[HSE06 on r²SCAN geometries] amorphous In-Ga-Zn oxide (In:Ga:Zn = 2:1:1), O atom (bonded to 3 In and 1 Zn; 2.78 Å from the defect) at an O vacancy (charge +2; the missing O was bonded to 2 In, 1 Ga and 1 Zn; nearest metals In at 2.1 Å, Zn at 2.4 Å, Ga at 2.4 Å, In at 2.7 Å and In at 3.5 Å) (remark: such values missed their lab check; a learned potential made the glass; the structure isn't a minimum in HSE06; the sign means little, as η is near 1): ¹⁷O quadrupolar coupling constant C_Q = 1.99 MHz
[r²SCAN on r²SCAN+rVV10 geometries] amorphous HfO2 surface with OH at an areal density of 6.7 nm⁻², C atom (bonded to O and 2 C, and to O of the surface) of intact adsorbed hexafluoroacetylacetone (enol), coverage 0.84 per nm² (remark: one small patch, and a learned potential made the glass; at best metastable, as a reacted form is lower; a bond of the surface opens): ground-state partial charge on C from Bader analysis = 1.11 e, C Bader charge (core-hole state, incl. hole charge) = -0.03 e, Bader electrons gained by the adsorbate upon core-hole creation (overestimates the charge transfer) = 0.66
[PBE0-D3(BJ)//ωB97X-D3(BJ)] the gas-phase dissociative electron attachment e⁻ + GaH(OMe)2 → Ga(OMe)2 + H⁻ (remark: not checked against measurements): thermodynamic threshold energy at 0 K = 2.65 eV
[PBEsol at r²SCAN's lattice] cubic AlAs, interstitial H, charge +1, Cs but nearly C3v symmetry: length of the H–As bond at the defect center in a supercell of 64 lattice sites with single-k-point sampling = 1.577 Å
[transition-state theory on optB88-vdW//r²SCAN+rVV10] tungsten (110) surface with an ordered (2×1) oxygen adlayer in three-fold hollows at half-monolayer coverage, aniline adsorbed, 1.13 nm² cell (remark: not checked against measurements): activation energy for molecular desorption from the Arrhenius equation at 250 °C = 1.18 eV, lg(k_des/s⁻¹), molecular desorption, T = 150 °C = 3.9, lg(k_des/s⁻¹), molecular desorption, T = 250 °C = 6.6, lg(k_des/s⁻¹), molecular desorption, T = 350 °C = 8.4, lg(k_des/s⁻¹), molecular desorption, T = 450 °C = 9.7
[HSE06] diamond-cubic Ge in Fd-3m, cubic, B–vacancy pair, at the measured lattice, charge 0, spin 1/2, about Cs symmetry, nucleus: Ge with 4 Ge at 2.45 to 2.46 Å, 6.26 Å from the atom with the most spin, mean of 2 alike (remark: sensitive to the k-mesh; rough, as it's sensitive to the k-mesh; the isotropic part lacks core polarization): smallest-magnitude principal value of the ⁷³Ge hyperfine tensor = -6.83 MHz, ⁷³Ge hyperfine principal value A_2 (ordered by magnitude) = -7.04 MHz, germanium-73 hyperfine interaction along the principal axis of strongest coupling = -9.84 MHz
[RPBE//rev-vdW-DF2] *MoO2Br2 → *MoO2Br + *Br on Mo(110) predosed with silicon to 10.7 atoms nm⁻², 1.12 nm² cell (remark: an adsorbed state may be short-lived; no saddle, as the path falls straight to the products; the top lies below the separated reactants or products): ΔE_max of the proposed path vs. adsorbed reactant = -0.19 eV
[r²SCAN with half a core hole] a-In–Ga–Zn–O with cation ratio In:Ga:Zn = 1:2:1, O atom (neighbours Ga at 1.88 Å (which has 4 O), Zn at 1.92 Å (4 O), Zn at 1.95 Å (4 O)), defect-free, quenched sample 4, 1 eV broadening, energy scale calibrated to ZnO's measured peak (remark: not checked against measurements; a learned potential made the glass): maximum cross-section σ_max of the 1st of 2 O K-edge absorption peaks = 1.10 Mb, oxygen K-edge photoabsorption cross section at peak 2 of 2 = 0.78 Mb
[RPBE//r²SCAN+rVV10] α-cristobalite SiO2(101) with single silanols (one OH per surface Si) at 4.9 per nm², reaction O-SiH(NMe2)2* + H2O → O-SiH(NMe2)(OH)* + HNMe2 (co-reactant's ligand exchange; following O-H* + SiH(NMe2)3 → O-SiH(NMe2)2* + HNMe2; the grafted Si is bonded to one O of the surface), 1.63 nm² cell (remark: r2SCAN+rVV10 missed its lab check on barriers; a higher saddle may lie on the way; other bonds change too; the by-product is still bonded): backward barrier from the adsorbed products = 0.55 eV
[r²SCAN ΔSCF on r²SCAN+rVV10 geometries] Si(100)-(2×1):H,OH with one of each on every dimer and all OH along the same edge of the row, F atom (bonded to Si of the surface; one of 2 alike) of reacted SF6 (split into F4S (with no bond to the surface) and 2 × F (on Si)), coverage 0.85 per nm² (remark: not checked against measurements; other products may be lower): F 1s XPS chemical shift referenced to the F atom bonded to S in the free SF6 molecule = -4.72 eV, initial-state contribution to the fluorine 1s chemical shift from fluorine bonded to sulfur in SF6 vapour = -2.31 eV, final-state component ΔE_final of the F 1s shift from F bonded to S in SF6 gas = -2.41 eV
[PBEsol] t-HfO2 (space group P42/nmc) co-doped with 12.5% Y and 6.25% Ce on cation sites plus 3.12% compensating V_O per O site, stress-free, one quasi-random Hf26Y4Ce2O62 cell (remark: the same calculation in r2SCAN+rVV10 missed its lab check; the polar phase is strongly distorted; the tetragonal cell is distorted, and is tetragonal only on average): energy relative to the polar orthorhombic Pca2_1 phase = 0.4 meV per formula unit
[HSE06 ΔSCF on r²SCAN+rVV10 geometries] bare rutile TiO2(110), surface Ti atom (bonded to 5 O, and to O of the adsorbate; 1.2 Å below the adsorbate-free surface's top heavy atom) beside the adsorbed product of the step MoO2Cl2 → MoO2Cl* + Cl*, coverage 0.87 per nm² (remark: its lab check passed, but had no case like this; the product may have lower forms; less sure for a transition metal in a compound): Ti 2p3/2 binding energy shift relative to the substrate peak = 0.30 eV
[r²SCAN-D4//ωB97X-D3(BJ)] dissociative electron capture by gaseous ZrCl2I to give ZrCl2⁻ and atomic iodine (remark: not checked against measurements; includes a large, rough spin-orbit shift): thermodynamic threshold energy at 0 K = 2.47 eV
[r²SCAN-D4/SMD//B3LYP-D4] aqueous Si(OH)3-CH2SiH3 + F⁻ reaction (Si-C cleavage, SiC or SiCO cluster model), 3 further explicit waters, etchant at 1 mol/L, associative path (remark: this method missed its lab check): maximum Gibbs energy rise from the reactants or any minimum to a later transition state at 25 °C = 125.7 kJ mol⁻¹, log₁₀(k_TST/s⁻¹) per bond (25 °C, [etchant] = 1 M) = -9.2
[ωB97M-V//ωB97X-D3(BJ)] protolytic elimination of HI from NbI5 + HCOOH to form Nb(HCOO)I4 in the gas phase (remark: this method missed its lab check on activation energies): enthalpic barrier at 298 K from infinitely separated reactants along the singlet reaction path = -13.8 kJ mol⁻¹
[rev-vdW-DF2 on r²SCAN+rVV10 geometries] In/1H-MoSe2 free-standing monolayer with one Se2 double vacancy, both Se atoms of a column removed (one In atom) (remark: not checked against measurements; the top is a crossing of two electronic states): activation energy for penetration of the sheet from the site where it lands = 2.69 eV